NbN/2.5 nm HfO2/0.4 nm SiO2 gate stack with 3 N in the O layer
functional: drift-diffusion with the PBEsol/HSE06 barrier
threshold voltage V_th: 0.148 V

HgAs2O6 in P-31m, (10-10)-oriented surface
functional: r2SCAN+rVV10
γ_surf: 1.0 J m⁻²

rubidium zirconium oxide Rb2ZrO3 in Cmcm
functional: r²SCAN
mass density: 4.06 g/cm^3
energy above the lowest-energy combination of other phases: 113 meV/atom
cohesive energy (E_coh): 5.17 eV per atom

Rh2TiSn in I4/mmm
functional: r²SCAN
formation energy per atom: -0.8 eV per atom

thallium scandium telluride TlScTe2 in P-3m1
functional: r2SCAN+rVV10
formation energy per atom: -1.1 eV per atom

KYSiS4 in P21
functional: r²SCAN
mass density: 2.67 g/cm^3
energy above the lowest-energy combination of other phases: 10 meV/atom
cohesive energy (E_coh): 4.70 eV per atom

NV⁻ colour centre in diamond with strain components (−2%, +2%, +2%)
functional: PBE (216 sites)
zero-field splitting D: 2303 MHz
transverse ZFS E: 10.9 MHz
dipolar part b of the ¹³C hyperfine tensor at C1: 26.0 MHz

SiNF in Pca2_1
functional: r²SCAN
mean atomic volume: 12 Å³/atom

Ba3Si6O12N2 in P-3
functional: r²SCAN
mean atomic volume: 14 Å³/atom

WO2Br2 in Pmc2_1
functional: r2SCAN+D4
mean atomic volume: 25 Å³/atom

anorpiment (As2S3)
functional: HSE
calculated bandgap: 2.6 eV
expt.: As2S3 (phase not stated): band gap 2.5 eV (single crystal, indirect, optical absorption)

Na3CH2Cl3 in Cmme
functional: DD-RSH-CAM
calculated bandgap: 9.0 eV